Computed values

Formula & Symmetry & Method & Remark & Calculated offset of the absorption onset above the band gap [eV] & Photon energy at which the direct absorption coefficient reaches 10 μm⁻¹ [eV] & α$_{dir}$(589 nm) [per μm] & Maximum theoretical PV efficiency for a 0.5-micrometer-thick absorber (direct absorption only) [%] \\
\hline
triclinic Mn$_3$PaO$_6$ & #1 & r²SCAN+U shifted to the HSE06 gap & - & 0.10 & 2.68 & 0.00 & 9.7 \\
monoclinic Rb$_2$PrSmSe$_4$ & #10 & r²SCAN+rVV10 shifted to the HSE06 gap & 4f levels left out & 0.54 & 3.31 & 0.00 & 2.6 \\